First-principles data

Crystal	System	Theory	Remark	Ea(from adsorbed state, 250 °C) in the Arrhenius rate law [eV]	log10 of the pre-exponential factor for the reaction from the adsorbed state in s⁻¹ at 250 °C	log10 of the first-order rate constant for reaction of the adsorbed species, in s⁻¹, at 250 °C	log10 of the reverse rate constant in s⁻¹ at 250 °C	log10 of the forward turnover frequency in s⁻¹ at 250 °C, neglecting the reverse reaction
methylated amorphous SiO₂ as a model for SiOCH, with 2.8 Si–CH₃ nm⁻² and 1.4 OH nm⁻²	reaction FC6H4NH2 → C6H5FN* + H* (by N-H scission, opening one of the surface's Si-O bonds), 1.45 nm² cell, gas at 10 Pa	transition-state theory on r2SCAN+rVV10	this method missed its lab check on sticking probabilities; one patch of a glass that a learned potential made; the slab may have a lower form	1.39	12.2	-1.2	2.6	-6.6